DFT results

CF₄ on anatase TiO₂(101) with a fluorinated surface of 5.2 terminal F and 5.2 bridging F per nm², molecular adsorption, coverage 0.86 nm⁻² by ωB97M-V//r2SCAN+rVV10 (remark: not checked against measurements) => adsorption energy (negative if bound) -0.21 eV
bare Ni(111), ordered monolayer of the phosphonic acid C12H11O3P (R-PO(OH)2 → RPO3H* + ½ H2, R = biphenyl-4-yl), 4.81 molecules per nm², 2 per cell by optB88-vdW on rev-vdW-DF2 geometries (remark: not checked against measurements; uncertain by about 0.2 μB) => change in the ferromagnetic slab's spin moment on coating 0.1 μB per molecule
dissociation of adsorbed cyclo[C(CH₂)CCHCHCH] into adsorbed cyclo[C(CH)CCHCHCH] and adsorbed H on the Si-terminated ZrSi₂(021) slab (axis convention c < a < b) by RPBE//rev-vdW-DF2 (remark: not checked against measurements) => reaction energy (each species adsorbed separately) -0.29 eV
diamond cubic Si, Ga_Si–Au_Si pair, charge +1, spin 1/2, about Cs symmetry, nucleus: Si with 4 Si at 2.35 to 2.36 Å, 3.75 Å from the atom with the most spin, mean of 2 alike by PBEsol on HSE06 geometries (remark: the isotropic part lacks core polarization) => isotropic ²⁹Si hyperfine coupling a -13.6 MHz, axial ²⁹Si hyperfine coupling b (A∥ = a + 2b) -3.93 MHz